| crystal | system | method | shortest bond from adsorbate C to surface Ir [Å] | longest Ir-C bond length within the adsorbate [Å] | longest C-C bond length within the adsorbate [Å] | Ir-H bond length within the adsorbate [Å] | C-H bond length within the adsorbate [Å] |
|---|---|---|---|---|---|---|---|
| Ir(MeCp)(chd) adsorbed on Ir(111) precovered with 5.0 O per nm² | 1.61 nm² cell, chd: 1,3-cyclohexadiene | rev-vdW-DF2 | 2.14 | 2.32 | 1.54 | 1.97 | 1.22 |